Simulation summary

We ran DFT (PBEsol) on Au8O3S in P-42m ((001) biaxial strain, ε = -1.6%) and found that its lattice constant a is 4.704 angstrom, its cell parameter along the c axis is 10.07 angstrom, its ρ is 12.34 g/cm3, its average nearest-neighbor distance ⟨d_NN⟩ is 2.057 angstrom, its minimum distance from S to its nearest neighbors is 2.225 angstrom and its maximum first-shell bond length around sulfur is 2.225 angstrom. When ScTaSbP in P-6m2 (+1.2% axial strain in the [1-100] direction) is calculated with DFT (PBEsol), the DOS within ~0.2 eV of E_F is 0.396 states/eV per atom, the strain energy per atom is 0.824 meV per atom and the uniaxial stress (tension positive) is 1.177 GPa.